Computed values

| formula | space group | system | observed | functional | remark | result |
|---|---|---|---|---|---|---|
| Sr2HfTiO6 | P4/mmm | - | - | PBEsol | - | volume per atom 12.8 A^3/atom |
| MoGeSi | I4mm, No. 107 | +0.8% biaxial strain in the (001) plane | - | RPBE | doubtful: the average over energy may be far from the value at the Fermi level itself, and can even change the other way | density of states within about 0.2 eV of the Fermi energy 0.143 states/eV per atom |
| HfSi₃C₄ | P3m1, No. 156 | - | - | PBE | - | calculated electronic band gap 0.94 eV |
| In₂AlBZrO₆ | R3m, No. 160 | - | - | r2SCAN | - | CBM effective mass 0.93 m_e |
| alpha-BiFeO₃ | - | - | BiFeO3 (perovskite): saturation moment per atom = 0.01 μB (in a saturating field, 5 K, weak ferromagnetism of canted antiferromagnet, epitaxial film, SQUID magnetometry) | r²SCANh | - | magnetic moment 0.00 Bohr magnetons per atom |
| Pb₃Sn₂ZnTe₆ | P4mm, No. 99 | - | - | PET-MAD-S 1.6 (machine-learned potential) | without LO-TO splitting | highest Γ-point phonon frequency 147 cm-1 |
| Bi₃Sb | R3m, No. 160 | +0.5% biaxial strain in the (0001) plane | - | PET-OMAD-S (machine-learned potential) | - | volume per atom 33.4 A^3/atom |
| TaNb3P4 | Pmm2 | +2.4% biaxial strain in the (010) plane, other dimensions held | - | r2SCAN | doubtful: the k-mesh, or the interpolation on it, may be too coarse | density of states within about 0.2 eV of the Fermi energy 0.124 states/eV per atom |
| MnP-type NiSi | Pnma, No. 62 | at 1.5 GPa | - | PBEsol | - | d_max from Ni to its first coordination shell 2.645 Å; ΔV/V0 -0.811 % |
| TiSeTe | - | isolated sheet | - | r2SCAN | - | density of states within about 0.2 eV of the Fermi energy 0.382 states/eV per atom |
| 1T-HfS₂ | P3̄m1, No. 164 | -1.5% biaxial strain in the (0001) plane | - | MACE-MPA-0+D3(BJ) (machine-learned potential) | - | ΔE vs. the undeformed cell 5.729 meV atom⁻¹; mean in-plane normal stress in the tension-positive convention -2.912 GPa |
| HfNb₂N₃ | I4/mmm, No. 139 | +1.5% biaxial strain in the (110) plane | - | PBEsol | - | density of states within about 0.2 eV of the Fermi energy 0.417 states/eV per atom; ΔE vs. the undeformed cell 9.522 meV atom⁻¹; mean in-plane normal stress in the tension-positive convention 9.376 GPa |